Simulation summary

formula, space group, case, theory, magnetic moment per atom [μB/atom]
MnFePtCo, #99, -, DFT (LDA), 2.15
Ru4CoNiAl6, #65, "(001) biaxial strain, ε = +2%", optB86b-vdW, 0.02